Mg2Zn3Se5 [I-4m2], (100) surface, 6.1 Å film by WC -> conduction band minimum below the vacuum level 3.47 eV
As2B4PSb [R3m], (11-20) face, 8.5 Å slab by HISS+SOC -> conduction band minimum below the vacuum level 4.36 eV
GeBiTe3 [P-31m], sheet, 3 layers by rVV10 -> conduction band minimum below the vacuum level 4.83 eV
At2Cd [R-3m], two-dimensional crystal, number of layers: 1 by HSE06+D3 -> conduction band minimum below the vacuum level 3.54 eV